Simulation summary

Sb migration by the interstitial mechanism in Al2O3 (R-3c) (corundum, charge -1) was studied in DFT (r2SCAN) (remark: In r2SCAN a form with the displaced host atom further from the guest, or the host further rearranged, lies up to 0.2 eV below the lowest compact form), where its three-dimensional migration energy equals 1.07 eV.

A random alloy of CdZnTe (Cd fraction 0.371) (F$\bar{4}$3m) was studied in hybrid DFT (HSE06), where its calculated SOC-corrected band gap equals 1.70 eV and its calculated bandgap bowing coefficient b equals 0.30 eV.

Within r2SCAN with HSE06 band edges, F on O's site in fergusonite LuNbO4 (C2/c) (site 8f at 0.17 0.29 0.66) (remark: further charges may be stable) is found to have a zero-phonon line (ZPL) for hole capture at q = 0 of 4.03 eV, a relaxation energy for hole capture in charge state 0 of 0.86 eV, a mean phonon energy of the q → q + 1 hole-capture transition with q = 0 of 77 meV, a lower limit of the Huang-Rhys parameter for hole capture at q = 0 of 11.1, a classical hole capture barrier (q = 0) of 2.94 eV and a luminescence band maximum for radiative capture of a hole by the defect with charge 0 of 3.17 eV.

A Zn-site vacancy in AgCuZnSiTe$_4$ (I$\bar{4}$) (at the defect's most favorable μ limit) was studied in r2SCAN+rVV10 with HSE06 band edges (remark: further charges may be stable), where its formation energy (E$_F$ = E$_g$/2) equals 0.19 eV.

BiPoI (P3m1) was studied in r2SCAN+rVV10, where its calculated energy band gap of an isolated layer equals 1.61 eV and its calculated minimum vertical band gap of the free-standing layer equals 1.90 eV.

the lithium strontium nickel nitride Li$_3$Sr$_3$Ni$_4$N$_4$ (Immm) was studied in DFT (r2SCAN), where its average volume per atom equals 16.7 Å3/atom.

The (111) surface of ZrP2S7 (Fddd) (ending in 2 S over S, P and 2 S, from the bulk band edges) was studied in hybrid DFT (HSE06), where its electron affinity (EA) equals 4.26 eV.

Within r2SCAN with HSE06 band edges, a Se-on-F antisite defect in 4M-yttrium fluoroselenide (Wyck. 2e, frac. coords 0.55 0.25 0.04, defect's lowest-energy growth limit) is found to have a formation energy (E$_F$ = E$_g$/2) of 1.83 eV.